With r²SCAN+rVV10, we obtain for atomic Cl adsorbed on Si(111), with one OH on each top Si atom (coverage 0.87 per nm²) (remark: not checked against measurements; a self-trapped state could be lower; the gap nearly closes, so it's sensitive to the cell and method; an idealized termination) an Ead (negative values indicate attraction to the surface) of -2.37 eV and an adsorption energy referenced to half a gas-phase Cl₂ molecule of -1.06 eV. With PBEsol on HSE06 geometries, we obtain for a Si vacancy (charge -2; 4.5 Å into the Si0.75Ge0.25 from the interface; nearest its centre are Ge at 1.7 Å, Si at 2.1 Å and Si at 2.1 Å) in a stack of SiO₂ on (110)-oriented Si₀.₇₅Ge₀.₂₅ strained to match the silicon lattice (remark: atoms' shifts narrowly missed their lab check; one small model of the interface) an initial-state Si 2p core-level shift (CLS) in binding energy due to the defect for a single atom at 3.9 Å from its centre (3rd highest in value of 3 inequivalent sites there) of -0.72 eV, an initial-state Si 2p binding-energy shift caused by the defect (mean over 2 atoms 3.9 Å from the defect's centre, the 2nd highest in value of 3 sorts there) of -0.63 eV, an initial-state contribution to the defect-induced Si 2p binding-energy shift ΔEB of an individual atom 3.9 Å from the defect center (algebraically largest of 3 distinct shifts at that distance) of -0.51 eV and an initial-state Si 2p XPS shift produced by the defect at a single atomic site 4.2 Å from its center of -0.58 eV. With PBEsol on rescaled r²SCAN geometries, we obtain for a freestanding 1.24-nm-thick (111)-oriented thin film of nickel disilicide (space group Fm3̄m) ([12̄1] transport at 300 K, 12 atomic layers, two Si-terminated surfaces with an as-cut outer Si–Ni interlayer distance of 0.78 Å) (remark: not checked against measurements) a ballistic conductance per unit width for a Fermi level shift of -0.2 eV of 6.69 G₀/nm, a ballistic conductance per unit width for a Fermi level shift of -0.1 eV of 6.98 G₀/nm, a ballistic conductance per unit width for a Fermi level shift of +0.1 eV of 10.0 G₀/nm and a ballistic conductance per unit width for a Fermi level shift of +0.2 eV of 10.3 G₀/nm. Calculations on C at the Σ5 (210)[001] symmetric tilt grain boundary of Ir (fcc) (interstitial occupancy, solute areal density of 6.05×10¹⁴ cm⁻²) with r²SCAN (remark: the solute changed the boundary's structure) yield a shortest C–Ir interatomic distance of 1.99 Å, a Bader charge on the carbon solute of -0.59 e and a grain boundary expansion relative to the clean boundary, measured along the boundary normal of 0.26 Å. With r²SCAN, we obtain for C on O's site next to C on O's site in α-Al2O3 (space group R-3c) (charge -1, C1 symmetry, local vibrational mode: the highest of 2) (remark: its lab check passed, but had no case like this) a ¹²C→¹³C isotope shift of the harmonic frequency with both defect C atoms substituted of -29.4 cm^-1. Calculations on amorphous indium gallium oxide (In:Ga = 1:1) with self-trapped holes forming a peroxide defect of charge +2 (residing within a few Å of an O atom with states at the top of the valence band, original first shell: 1 Ga at 1.91 Å, 2 In at 2.04 and 2.13 Å) with DD-PBE0 (remark: a learned potential made the glass; not checked against measurements, and a related check on crystals missed; a single hole may be bound too weakly; one site in one model) yield an effective two-electron correlation energy (U_eff) of -0.21 eV. With RPBE, we obtain for diffusion of the Si self-interstitial along the coincidence interface of tetragonal MoSi2(110) with Ti-terminated TiN(111) (near-coincidence 4:9 cell, rotated through 0.1°, TiN layer under 0.9% and 0.6% in-plane strain) (remark: the same calculation in r2SCAN missed its lab check; an idealized interface) an energy change on moving the defect from bulk MoSi₂ to the boundary (negative if energetically favourable) of -2.20 eV. With PBE0-D3(BJ), we obtain for gaseous GaMe2(OH) a shortest Ga-C bond length (center to ligand) of 1.944 Å, a max. Ga-C bond length (central atom to ligand) of 1.954 Å, a Ga-O bond distance, center to ligand of 1.796 Å, a q_IAO of the central Ga of 1.06 e and a central-atom Ga charge from Bader charge analysis of 1.47 e. Calculations on a Ga atom (bonded to 5 O at 1.84 to 2.08 Å) in a-InGaZnO₄ (undefected host, quenched structure no. 6) with r²SCAN with semicore states (remark: such values missed their lab check; a learned potential made the glass) yield a ⁷¹Ga NMR quadrupolar coupling parameter C_Q of 14.5 MHz. Calculations on the tetragonal polymorph of ZrO₂ (P42/nmc) with 6.25% of its cation sites taken by Si and 6.25% by Ce (stress-free, Zr₂₈Si₂Ce₂O₆₄ SQS supercell, one configuration) with HSE06 (remark: the same calculation in r2SCAN+rVV10 missed its lab check; the tetragonal cell is distorted, and is tetragonal only on average; the cell is held, and may deform if free) yield a mean static k value at fixed strain of 36.5, a lowest eigenvalue of the clamped static dielectric tensor of 20.0, an intermediate principal static dielectric constant at constant strain of 42.3 and an ε_max^S (static, largest principal value) of 47.2. Calculations on the gas-phase dissociative ionization e⁻ + VMe4 → VMe3⁺ (rearranged) + CH3 + 2 e⁻ with ωB97M-V//ωB97X-D3(BJ) (remark: not checked against measurements; unsure, as CCSD(T) disagrees) yield a 0 K thermochemical threshold energy of 8.65 eV. With r²SCAN+rVV10, we obtain for a free-standing (-111) film of 5 cation layers cut from monoclinic (P21/c) Hf0.5Zr0.5O2 (Hf and Zr in alternate planes, with 4 × (O replaced by 2 F) on each face per 44 Å² cell) (remark: not checked against measurements) an average metal–oxygen bond distance for O bonded to 3 cations on the side with the lower vacuum level of 2.06 Å, a mean Bader charge on O atoms coordinated by 3 cations on the lower-vacuum-level face of -1.25 e, an average metal–oxygen bond distance for O bonded to 4 cations on the side with the lower vacuum level of 2.20 Å and a mean Bader charge on O atoms coordinated by 4 cations on the lower-vacuum-level face of -1.32 e. Calculations on N on O's site in free-standing monolayer SnO with rev-vdW-DF2 yield a charge state with the lowest formation energy at midgap EF of -1 e. Calculations on amorphous TiO2 with r²SCAN+rVV10 (remark: a learned potential made the glass) yield a mass density (ρm) of 3.83 g/cm³. Calculations on Ce-doped polar orthorhombic HfO₂ (Pca2₁) with Ce on 6.25% of cation sites (ε_biax = +3%, (111) film, one Hf₃₀Ce₂O₆₄ SQS, monodomain, axes: 1 long, 3 along P (P = 0 in fluorite)) with PBEsol (remark: not checked against measurements) yield a C44 of 75 GPa, a C55 of 41 GPa and a C66 of 90 GPa. With r²SCAN+rVV10, we obtain for WCl₅/RuAl(110), clean surface (coverage 1.00 per nm², reacted: split into WCl3 (on Al and Ru) and 2 × Cl (on Al and Ru), 2 W-Cl bonds opened) (remark: this method missed its lab check; other products may be lower) a reactive adsorption energy E_ads vs. gas-phase adsorbate (more negative = stronger binding) of -5.20 eV. With PBE0-D3(BJ) on r²SCAN+rVV10 geometries, we obtain for one Ne atom in porous organosilicate glass (SiCOH) with a CH3:Si ratio of 2:3 (Si₂₇C₁₈O₄₅H₅₄ model) (remark: not checked against measurements; the glass is a bond-switching model) a solution energy at the most stable site (relative to the free gas, negative if bound, median of 5 cells) of -0.07 eV. With HSE06 on r²SCAN geometries, we obtain for an In atom (neighbours O at 2.10, 2.10, 2.11, 2.17 and 2.32 Å; nearest metal Zn at 3.08 Å; 5.3 Å from the defect) at an O vacancy (charge +1; the missing O was bonded to 3 In; nearest metals In at 2.1 Å, In at 2.2 Å, In at 2.6 Å, In at 3.3 Å and Zn at 3.5 Å) in amorphous In-Ga-Zn-O (In:Ga:Zn = 2:1:2) (remark: a learned potential made the glass; this form is never the stable one in HSE06) a s-orbital spin population in the atom's PAW sphere of 0.002 electrons, a p spin population ρp inside the atom's PAW sphere of 0.000 electrons and an on-site d spin population (PAW sphere) of 0.000 electrons. With r²SCAN, we obtain for interstitial Mo in a-SiN:H with 20 at.% H (total cell charge +4, mean over cells of the lowest-energy site) (remark: the glass is a bond-switching model; charge or spin leaves the guest in some cells) a Bader charge of Mo of 1.81 e and a total magnetisation of 2 Bohr magnetons. With optB86b-vdW on r²SCAN geometries, we obtain for an Al_{Si} center in titanium disilicide (space group Fddd) (rich limits from the elemental reference phases or the onset of spontaneous vacancy formation, neglecting secondary compound phases) (remark: not checked against measurements) a dissolution energy of Al from bulk Al (Ti-rich) of -0.42 eV and a dissolution energy of Al from bulk Al (Si-rich) of 0.40 eV. With r²SCAN+rVV10 + SOC, we obtain for Sn adatom on a freestanding 2H-MoTe₂ monolayer (remark: such values missed their lab check) a charge-state transition level (2+/+) referenced to the VBM of -0.31 eV, a charge-state transition level (2+/+) under the CBM of 1.34 eV, a Fermi-level position of the +2/+1 charge-state transition, with the vacuum level as zero of -5.25 eV, a charge-state transition level (+/0) referenced to the VBM of 0.34 eV, a charge-state transition level (+/0) under the CBM of 0.70 eV and a Fermi-level position of the +1/0 charge-state transition, with the vacuum level as zero of -4.61 eV. With r²SCAN-D4//ωB97X-D3(BJ), we obtain for dissociative attachment of an electron to an isolated AlCl₃(thf) molecule to give AlCl₂(thf) and an atomic chlorine anion (thf: tetrahydrofuran) (remark: not checked against measurements) a 0 K thermochemical threshold energy of 1.71 eV. With LAK on r²SCAN geometries, we obtain for a Zn atom (bonded to 5 O; 3.12 Å from the defect) at interstitial H (charge -1; as H on metal; nearest metals Zn at 1.6 Å, In at 2.1 Å, Zn at 2.6 Å, Zn at 2.7 Å and Zn at 3.1 Å) in amorphous In-Ga-Zn oxide (In:Ga:Zn = 3:1:2) (remark: such values missed their lab check; a learned potential made the glass; usually not the lowest form at this charge) an electric quadrupole interaction constant C_Q(⁶⁷Zn) of -20.6 MHz. With r²SCAN, we obtain for the MgO (B1) Σ3(775̄)/(1̄ 1̄ 11)[11̄0] ATGB (remark: from thin grains and few k-points, so it can be tenths of an eV off; the two grains' band edges are offset, which narrows the gap; a lower structure may exist) a calculated Eg of 3.23 eV.